DFT results

When the reaction Pt(MeCp)(CH3)3* → Pt(MeCp)(CH3)2* + CH3* on Si-terminated PtSi(011) (axes b < a < c) is calculated with harmonic transition-state theory on RPBE//rev-vdW-DF2, the 200 °C forward rate constant, log10(k/s⁻¹) is 5.8, the 300 °C forward rate constant, log10(k/s⁻¹) is 7.1, the 400 °C forward rate constant, log10(k/s⁻¹) is 7.9, the log10 of the site-normalized backward rate constant in s⁻¹ at unit coverages, 300 °C is -10.9 and the log10 of the reactive uptake coefficient per gas-surface collision at T = 300 °C is -12.3. We ran harmonic transition-state theory on optB88-vdW//rev-vdW-DF2 on C2H4* → CH2CH* + H* on N/Ti-terminated TiN(100) (remark: the same calculation in rev-vdW-DF2 missed its lab check on barriers) and found that its 200 °C forward rate constant, log10(k/s⁻¹) is -1.7, its 300 °C forward rate constant, log10(k/s⁻¹) is 0.7, its 400 °C forward rate constant, log10(k/s⁻¹) is 2.5, its log10 of the site-normalized backward rate constant in s⁻¹ at unit coverages, 300 °C is 7.3 and its log10 of the reactive uptake coefficient per gas-surface collision at T = 300 °C is -10.6. We ran harmonic transition-state theory on r2SCAN+rVV10//rev-vdW-DF2 on the reaction CH3NH2* → CH3* + NH2* on Si-terminated hexagonal MoSi2(10-11) (remark: the same calculation in rev-vdW-DF2 missed its lab check on barriers) and found that its 200 °C forward rate constant, log10(k/s⁻¹) is -9.6, its 300 °C forward rate constant, log10(k/s⁻¹) is -5.7, its 400 °C forward rate constant, log10(k/s⁻¹) is -2.9, its log10 of the site-normalized backward rate constant in s⁻¹ at unit coverages, 300 °C is -17.2 and its log10 of the reactive uptake coefficient per gas-surface collision at T = 300 °C is -10.8. We ran harmonic transition-state theory on r2SCAN+rVV10//rev-vdW-DF2 on decomposition of adsorbed RuH2(PF3) to adsorbed RuH2 and adsorbed PF3 on the Ru(0001) surface (remark: the same calculation in rev-vdW-DF2 missed its lab check on barriers; an earlier saddle may be higher) and found that its 200 °C forward rate constant, log10(k/s⁻¹) is 10.9, its 300 °C forward rate constant, log10(k/s⁻¹) is 11.2, its 400 °C forward rate constant, log10(k/s⁻¹) is 11.3 and its log10 of the site-normalized backward rate constant in s⁻¹ at unit coverages, 300 °C is 7.3. When the reaction Ni(CH2CHCH2)(Cp)* → Ni(cyclo[CCHCHCHCH])(CH2CHCH2)* + H* on Al/Ni-terminated NiAl(110) precovered with 12.8 Al per nm² (surface cell area 0.94 nm²) is calculated with harmonic transition-state theory on optB88-vdW//rev-vdW-DF2 (remark: the same calculation in rev-vdW-DF2 missed its lab check on clean surfaces' barriers), the 200 °C forward rate constant, log10(k/s⁻¹) is 2.4, the 300 °C forward rate constant, log10(k/s⁻¹) is 4.3, the 400 °C forward rate constant, log10(k/s⁻¹) is 5.5 and the log10 of the reactive uptake coefficient per gas-surface collision at T = 300 °C is -5.9. We ran harmonic transition-state theory on r2SCAN+rVV10//rev-vdW-DF2 on Ir(cyclo-CCHCHCHCH)(CH2CHCHCH2)* → Ir(CH2CHCHCH2)* + cyclo-CCHCHCHCH* on Ir(111) (remark: the same calculation in rev-vdW-DF2 missed its lab check on barriers; the saddle has no imaginary mode on a rigid slab) and found that its 200 °C forward rate constant, log10(k/s⁻¹) is -0.5, its 300 °C forward rate constant, log10(k/s⁻¹) is 1.9, its 400 °C forward rate constant, log10(k/s⁻¹) is 3.7 and its log10 of the site-normalized backward rate constant in s⁻¹ at unit coverages, 300 °C is 8.7. When the reaction CNH2* → CNH* + H* on Al-terminated θ-CuAl2(001) is calculated with harmonic transition-state theory on optB88-vdW//rev-vdW-DF2 (remark: the same calculation in rev-vdW-DF2 missed its lab check on barriers), the 200 °C forward rate constant, log10(k/s⁻¹) is 2.3, the 300 °C forward rate constant, log10(k/s⁻¹) is 4.2, the 400 °C forward rate constant, log10(k/s⁻¹) is 5.6 and the log10 of the site-normalized backward rate constant in s⁻¹ at unit coverages, 300 °C is 2.8. When the reaction BHF* → BH* + F* on Mo(111) is calculated with harmonic transition-state theory on r2SCAN+rVV10//rev-vdW-DF2 (remark: the same calculation in rev-vdW-DF2 missed its lab check on barriers), the 200 °C forward rate constant, log10(k/s⁻¹) is 9.0, the 300 °C forward rate constant, log10(k/s⁻¹) is 9.7, the 400 °C forward rate constant, log10(k/s⁻¹) is 10.2 and the log10 of the site-normalized backward rate constant in s⁻¹ at unit coverages, 300 °C is 5.6.